Calculated properties

crystal, space group, theory, average distance between W and its 10 nearest neighbours [Å]
MoW3Si4Ge4, "Immm, No. 71", r2SCAN, 2.662